DFT results

Calculations on an atomically thin sheet of ordered Sn0.5Ge0.5Se (+4.8% in-plane biaxial strain) with DFT-PBEsol yield a hole mass (harmonic mean over directions) of 0.577 m_e.
With DFT-PBEsol, we obtain for YLuTa2O8 (P2) (+2.4% (010) biaxial strain) (remark: doubtful: two programs disagree under PBEsol) a hole mass (harmonic mean over directions) of 1.608 m_e and an energy relative to the unstrained cell of 13.62 meV/atom.
Calculations on BiSbSe3 (Cc) (+1% (100) biaxial strain) with WC (remark: doubtful: the gap is so narrow that the bands may be inverted) yield a hole mass (harmonic mean over directions) of 0.565 m_e.
Calculations on potassium hexafluoroplatinate(IV) (K2PtF6) (P-3m1) with DFT-PBEsol (remark: doubtful) yield a hole mass (harmonic mean over directions) of 4.500 m_e.
With DFT-PBE, we obtain for Sr3Ti2PbO9 (P4/mmm) a hole mass (harmonic mean over directions) of 0.565 m_e.
Calculations on La4O3S3 (P2/m) with DFT-PBEsol yield a hole mass (harmonic mean over directions) of 0.611 m_e.
Calculations on zinc-blende cuprous bromide (+2% (111) biaxial strain) with DFT-PBEsol yield a hole mass (harmonic mean over directions) of 0.356 m_e, an energy relative to the unstrained cell of 3.503 meV/atom and a mean in-plane stress, positive in tension of 1.544 GPa. Measurements on unstrained CuBr (F-43m) find a hole mass of 1.4 m_e.
Calculations on titania (TiO2) (P3_221) (under uniaxial strain of -0.8% in the [1-100] direction) with GFN1-xTB (tight binding) yield a hole mass (harmonic mean over directions) of 2.647 m_e, an energy relative to the unstrained cell of 0.157 meV/atom and a uniaxial stress, positive in tension of -0.368 GPa. In the lab, unstrained TiO2 (anatase, I41/amd) shows a hole mass of 0.8 m_e (298 K).